Task: estimate the SCAN+rVV10 result for Sr<sub>2</sub>RhAuN (space group P4/mmm).
Answer: volume 21.6 Å³ per atom

Q: What does r²SCAN give for TaAgInSn (space group Pmmm)?
A: The energy of formation is 0.28 eV per atom.